At the HSE06 level, As on Si's site next to interstitial N in 4H-SiC (P63mc) (4H polytype, charge +1, spin 1/2, on the quasi-cubic site of Si, about C1 symmetry) shows a net spin magnetization summed over all As sites of 0.00 electrons, a net spin magnetization summed over all C sites of 0.83 electrons, a net spin magnetization summed over all N sites of 0.08 electrons and a net spin magnetization summed over all Si sites of 0.10 electrons.
At the r2SCAN on HSE06 geometries level, the point defect As<sub>Ga</sub> in gallium mononitride (q = +1, S = 1/2, approximately C_3v symmetry) (remark: this charge is never the stable one) shows a net spin magnetization summed over all As sites of 0.19 electrons, a net spin magnetization summed over all Ga sites of 0.05 electrons and a net spin magnetization summed over all N sites of 0.76 electrons.
At the HSE06 level, the point defect H<sub>i</sub> in gallium monoarsenide (q = 0, S = 1/2, approximately C_3v symmetry) (remark: this charge is never the stable one) shows a net spin magnetization summed over all As sites of 0.56 electrons, a net spin magnetization summed over all Ga sites of 0.29 electrons and a net spin magnetization summed over all H sites of 0.14 electrons.
At the HSE06 level, the (F<sub>i</sub> + As<sub>Si</sub>) complex in low quartz (silicon(IV) oxide) (spin-1/2 center with charge -1 and roughly C1 symmetry) (remark: this charge is never the stable one) shows a net spin magnetization summed over all As sites of 0.43 electrons, a net spin magnetization summed over all F sites of 0.09 electrons, a net spin magnetization summed over all O sites of 0.47 electrons and a net spin magnetization summed over all Si sites of 0.01 electrons.
According to r2SCAN on HSE06 geometries, the point defect As<sub>Zr</sub> in monoclinic zirconium oxide (spin-1/2 center with charge -2 and roughly C1 symmetry) (remark: this charge is never the stable one) has a net spin magnetization summed over all As sites of 0.58 electrons, a net spin magnetization summed over all O sites of 0.32 electrons and a net spin magnetization summed over all Zr sites of 0.10 electrons.